DFT results

| Crystal | Symmetry | Case | Functional | Result |
|---|---|---|---|---|
| Cl | Pbca, orthorhombic | - | HSE06+D3(BJ) | calculated band gap 3.16 eV |
| Ti$_2$WMoS$_8$ | Imm2, orthorhombic | - | rev-vdW-DF2 | volume 18.4 Å³/atom |
| Cs$_2$Rb$_2$HgSb$_2$ | R$\bar{3}$m, rhombohedral | +2% equibiaxial strain in (0001) | hybrid DFT (HSE06) | calculated smallest direct gap 1.373 eV; hole mass (harmonic mean over directions) 1.263 m_e; energy relative to the unstrained cell 2.541 meV/atom; mean in-plane stress, positive in tension 0.398 GPa |
| CaInBr$_3$ | R3m, rhombohedral | in the CaInCl$_3$ lattice | hybrid DFT (HSE06) | calculated smallest direct gap 4.279 eV; shear modulus (Hill average) 10.23 GPa; Young's modulus (Hill average) 27.88 GPa; elastic constant C11 49.22 GPa; elastic constant C12 25.18 GPa; elastic constant C13 29.97 GPa |
| MgBe$_4$SSe$_4$ | R3m, rhombohedral | - | EV93 | mean electron mass 0.42 m_e |
| Mn$_2$Ni$_3$Au$_3$ | Pmmm, orthorhombic | - | SOGGA11 | calculated band gap 0.00 eV |
| SrIrNi | Imma | - | HSE12s+SOC | calculated band gap 0.00 eV |
| Na$_3$Sc$_3$Ga$_2$N$_6$ | P$\bar{6}$, hexagonal | +1.6% equibiaxial strain in (0001) | DFT-PBEsol | volume 13.5 Å³/atom |
| In$_2$ZnN | Cmcm, orthorhombic | -3% axial strain in the [100] direction | N12 | density of states within about 0.2 eV of the Fermi level 0.225 states/eV per atom |
| β-UCdO$_4$ | - | +0.8% axial strain in the [001] direction | DFT (r2SCAN) | longest distance from U to its first shell of neighbours 2.182 Å; mean transverse strain -0.345 % |
| L12 CrPd$_3$ | - | +1.6% equibiaxial strain in (001) | r2SCAN+rVV10 | net moment 0.00 μB/atom |
| LuTi$_3$N$_4$ | P6$_3$/mmc, hexagonal | - | DFT (r2SCAN) | volume 10.3 Å³/atom |
| Ag$_7$Ga | Fmmm, orthorhombic | - | DFT (LDA) | density of states within about 0.2 eV of the Fermi level 0.283 states/eV per atom |
| TlC4O2F2 | P-1 | +0.75% uniaxial strain along [010] | DFT (r2SCAN) | longest distance from Tl to its first shell of neighbours 3.290 Å; mean transverse strain -0.221 % |
| Ba$_2$RuFeO$_6$ | Fm$\bar{3}$m, cubic | -1.5% axial strain in the [111] direction | DFT (r2SCAN) | lattice constant a 8.015 Å; density 6.808 g/cm³; mean distance to the nearest neighbour 2.150 Å; shortest distance from Ba to its first shell of neighbours 2.814 Å; longest distance from Ba to its first shell of neighbours 2.851 Å; mean transverse strain 0.364 % |
| ZrIrSb | P$\bar{6}$2m, hexagonal | - | DFT (r2SCAN) | density 11.42 g/cm³; mean distance to the nearest neighbour 2.689 Å; lattice constant a 7.117 Å; lattice constant c 4.031 Å; mean distance from the Sb site to its 4 nearest neighbours 2.707 Å |